Task: estimate the r2SCAN+rVV10 result for C15H15N3S [P-1].
Answer: electrons per atom (filled shells, C 2p) 2.8, band centre from the valence band top (filled shells, C 2p) -5.00 eV, electrons per atom (filled shells, H 1s) 0.7, band centre from the valence band top (filled shells, H 1s) -6.06 eV, electrons per atom (filled shells, N 2p) 3.5 and band centre from the valence band top (filled shells, N 2p) -5.77 eV

Q: What does r2SCAN+rVV10 give for PuS2Br2 [C2/m, monoclinic]?
A: The electrons per atom (filled shells, Pu 6d) is 2.3, the electrons per atom (filled shells, Pu 5f) is 5.1, the band centre from the valence band top (filled shells, Pu 5f) is -1.21 eV, the electrons per atom (filled shells, S 3p) is 4.1, the band centre from the valence band top (filled shells, S 3p) is -2.73 eV and the electrons per atom (filled shells, Br 4p) is 5.2.